DFT results

## Rh(CH<sub>2</sub>CHCH)(CO)<sub>2</sub>* → Rh(CO)<sub>2</sub>* + CH<sub>2</sub>CHCH* on Rh(211)
harmonic transition-state theory on RPBE//rev-vdW-DF2 results
log10 k<sub>f</sub>(200 °C) in s⁻¹: 9.5
log10 k<sub>f</sub>(300 °C) in s⁻¹: 10.1
log10 k<sub>f</sub>(400 °C) in s⁻¹: 10.5
base-10 logarithm of the per-site reverse rate constant in s⁻¹ at 300 °C and unit coverages: 10.2

## the reaction Ru(chd)(CO)3* → Ru(chd)(CO)2* + CO* on Ru(10-15), chd: 1,3-cyclohexadiene
harmonic transition-state theory on RPBE//rev-vdW-DF2 results
remark: it probably has a faster way to split
log10 k<sub>f</sub>(200 °C) in s⁻¹: 12.6
log10 k<sub>f</sub>(300 °C) in s⁻¹: 12.7
log10 k<sub>f</sub>(400 °C) in s⁻¹: 12.8
base-10 logarithm of the per-site reverse rate constant in s⁻¹ at 300 °C and unit coverages: -2.1
log10 of the probability of reaction per surface impingement from the gas at 300 °C: 0.0

## the reaction Mo(EtCp)* + O* → Mo(cyclo[C(CHCH3)CHCHCHCH])* + OH* on Mo(110)
harmonic transition-state theory on optB88-vdW//rev-vdW-DF2 results
remark: the same calculation in rev-vdW-DF2 missed its lab check on barriers; the barrier may be too low, as DFT didn't follow the whole path
log10 of the forward rate constant in site⁻¹ s⁻¹ at 200 °C and unit coverages: -3.0
log10 of the forward rate constant in site⁻¹ s⁻¹ at 300 °C and unit coverages: -0.3
log10 of the forward rate constant in site⁻¹ s⁻¹ at 400 °C and unit coverages: 1.6
base-10 logarithm of the per-site reverse rate constant in s⁻¹ at 300 °C and unit coverages: 5.0

## formation of Ti(NH)* and CH<sub>3</sub>CH(CH<sub>3</sub>)O* from Ti(CH<sub>3</sub>CH(CH<sub>3</sub>)O)(NH)* on TiN(100) terminated by both N and Ti atoms
harmonic transition-state theory on RPBE//rev-vdW-DF2 results
log10 k<sub>f</sub>(200 °C) in s⁻¹: -11.1
log10 k<sub>f</sub>(300 °C) in s⁻¹: -6.9
log10 k<sub>f</sub>(400 °C) in s⁻¹: -4.0
base-10 logarithm of the per-site reverse rate constant in s⁻¹ at 300 °C and unit coverages: 4.8

## reaction C<sub>2</sub>H<sub>5</sub>* + O* → C<sub>2</sub>H<sub>4</sub>* + OH* on the Ir(211) surface
harmonic transition-state theory on rev-vdW-DF2 results
remark: this method missed its lab check on barriers
log10 of the forward rate constant in site⁻¹ s⁻¹ at 200 °C and unit coverages: -1.2
log10 of the forward rate constant in site⁻¹ s⁻¹ at 300 °C and unit coverages: 1.2
log10 of the forward rate constant in site⁻¹ s⁻¹ at 400 °C and unit coverages: 3.0
base-10 logarithm of the per-site reverse rate constant in s⁻¹ at 300 °C and unit coverages: -2.0

## dissociation of CH<sub>3</sub>O* into CH<sub>3</sub>* and O* on N-terminated ε-TaN(10-11)
harmonic transition-state theory on RPBE//rev-vdW-DF2 results
log10 k<sub>f</sub>(200 °C) in s⁻¹: 1.1
log10 k<sub>f</sub>(300 °C) in s⁻¹: 3.2
log10 k<sub>f</sub>(400 °C) in s⁻¹: 4.6
base-10 logarithm of the per-site reverse rate constant in s⁻¹ at 300 °C and unit coverages: -11.7

## loss of one H atom from adsorbed Ti(C<sub>2</sub>H<sub>5</sub>)I<sub>3</sub> to the surface, forming Ti(C<sub>2</sub>H<sub>4</sub>)I<sub>3</sub>* and H*, on Al-terminated Al<sub>3</sub>Ti(110)
harmonic transition-state theory on RPBE//rev-vdW-DF2 results
remark: further bonds break past the saddle
log10 k<sub>f</sub>(200 °C) in s⁻¹: 5.6
log10 k<sub>f</sub>(300 °C) in s⁻¹: 7.0
log10 k<sub>f</sub>(400 °C) in s⁻¹: 7.9
base-10 logarithm of the per-site reverse rate constant in s⁻¹ at 300 °C and unit coverages: 10.8

## the reaction Ru(chd)(CO)2* → Ru(chd)(CO)* + CO* on Al-terminated RuAl(100), chd: 1,3-cyclohexadiene
harmonic transition-state theory on RPBE//rev-vdW-DF2 results
log10 k<sub>f</sub>(200 °C) in s⁻¹: -3.6
log10 k<sub>f</sub>(300 °C) in s⁻¹: -0.8
log10 k<sub>f</sub>(400 °C) in s⁻¹: 1.2
base-10 logarithm of the per-site reverse rate constant in s⁻¹ at 300 °C and unit coverages: 1.8